First-principles data

Formula  Case  Method  Remark  Result
reaction Ti(CH3)2Cp2* → Ti(cyclo[CCHCHCHCH])(CH3)2(Cp)* + H* on N/Ti-terminated TiN(100)  -  rev-vdW-DF2  this method puts whole depositions too far uphill  Δ_rE for separately adsorbed species 0.37 eV
orthorhombic Pca2₁ Hf0.5Zr0.5O2  (011) film at -3% biaxial strain, one quasi-random Hf16Zr16O64 cell, lowest unconstrained path found for polarization reversal in 32 formula units  DFT-PBEsol  not checked against measurements; the path passes a structure below both polar states  barrier height for polarization switching 12.2 meV per formula unit
chlorine transfer to the surface (SiHCl3* → SiHCl2* + Cl*) on Si-terminated Mo3Si(110) with an initial Si adatom density of 8.9 nm⁻²  1.35 nm² cell  rev-vdW-DF2  not checked against measurements  Δ_rE for separately adsorbed species -0.83 eV
the gas-phase abstraction Sb(N(CH3)2)3 + Cl → Sb(CH3NCH2)(N(CH3)2)2 + HCl  -  ωB97X-D3(BJ)  -  reacting C-H bond length in reactant 1 1.11 Å; first-reactant Mayer bond order for the C–H bond that undergoes reaction 0.95; atomic charge of Sb in the first reactant from Hirshfeld population analysis 0.45 e; Hirshfeld charge q(C) at the first reactant's reaction site -0.08 e
m-hafnium dioxide  Ti(Hf)–F(O) complex, charge -1, spin 1, on the O site with 3 Hf at a mean 2.08 Å, about C1 symmetry, nucleus: Ti with 6 O at 2.13 to 2.34 Å and 1 F at 2.22 Å, part of the defect and with the most spin  DFT-HSE06  not checked against measurements  C_Q(⁴⁷Ti) 18.7 MHz; electric field gradient asymmetry parameter 0.18
decomposition of SiH3CH3* to SiH2CH3* + H* over silicon-terminated NbSi2(10-12) with preadsorbed niobium (16.9 atoms/nm²)  1.53 nm² cell  r²SCAN+rVV10//rev-vdW-DF2  the same calculation in rev-vdW-DF2 missed its lab check on clean surfaces' barriers; the surface itself rearranges; the layer rearranges into a lower form than its reference; an adsorbed state may be short-lived; the layer is metastable; no saddle, as the path falls straight to the products  proposed-path peak energy vs. separately adsorbed products 1.08 eV
aqueous conversion of [AsO2(C2O4)(OH)]²⁻ (distorted tetrahedral, singlet, ligand bound by 1 carboxyl O) to [As(C2O4)(OH)5]²⁻ (octahedral, singlet, ligand bound by 1 carboxyl O)  balanced by liquid water; ligand, in any protonation state: oxalate  LC-ωPBE-D3(BJ)/SMD//B3LYP-D4 with no outer waters  not checked against measurements  ΔG⦵ at 25 °C 23.9 kJ mol⁻¹
non-crystalline InGaZnO4 formed by cooling at 270 kelvin per picosecond  hydroxyl's H at interstitial H (charge -1; with two electrons trapped on metals)  DFT-r2SCAN  such values missed their lab check, which had only other elements; a learned potential made the glass; some sites may ionize in a larger cell; some sites aren't minima in HSE06; most sites include a lasting rearrangement of the glass; most sites are probably less stable than at charge +1  arithmetic mean of the ²H C_Q magnitudes at the 6 sites where the O carrying the H is bound to 2 In and 1 Zn 0.225 MHz; arithmetic mean of the ²H C_Q magnitudes at the 5 sites where the O carrying the H is bound to 1 In and 2 Zn 0.263 MHz
the gas-phase protolysis ZrF4 + (CH3)3CNH2 → Zr((CH3)3CNH)F3 + HF  -  r²SCAN-D4//ωB97X-D3(BJ)  the same calculation in ωB97M-V missed its lab check on transition metals' reaction enthalpies  298 K reaction enthalpy 101.8 kJ mol⁻¹
gaseous SeO  name: selenium monoxide  binary-encounter-Bethe (BEB) theory on G0W0 levels//ωB97X-D3(BJ)  not checked against measurements  k_iz (Maxwellian, T_e = 2 eV) 1.3e-16 m³/s; k_iz (Maxwellian, T_e = 3 eV) 1.1e-15 m³/s; k_iz (Maxwellian, T_e = 5 eV) 7.1e-15 m³/s; k_iz (Maxwellian, T_e = 10 eV) 3.7e-14 m³/s
gaseous Zr(vinyl)(NMe2)3  name: tris(dimethylamido)(vinyl)zirconium  binary-encounter-Bethe (BEB) theory on Hartree-Fock orbitals with an ωB97M-V threshold  not checked against measurements  total electron-impact ionization cross section Q_ion(50 eV) 31.1 Å²; total electron-impact ionization cross section Q_ion(70 eV) 32.9 Å²; total electron-impact ionization cross section Q_ion(100 eV) 32.1 Å²; total electron-impact ionization cross section Q_ion(200 eV) 25.5 Å²; total electron-impact ionization cross section Q_ion(500 eV) 15.0 Å²; total electron-impact ionization cross section Q_ion(1000 eV) 9.07 Å²
I⁺ fragment ion production via e⁻ + NbI5 → NbI4 + I⁺ + 2e⁻ in the gas phase  -  CCSD(T)//ωB97X-D3(BJ)  not checked against measurements; includes a large, rough spin-orbit shift  E_th (thermochemical, 0 K) 11.54 eV